According to r2SCAN+U+rVV10, Rb$_{3}$Cd$_{2}$NiCl$_{9}$ (space group No. 164) has a Curie–Weiss temperature of -49 K.